DFT results

Task: estimate the WC result for In_{Rh} in Ti₂Rh (I4/mmm, no. 139) (In doping level: 20%).
Answer: density of states N(E) averaged over approximately EF ± 0.4 eV 0.725 states/eV per atom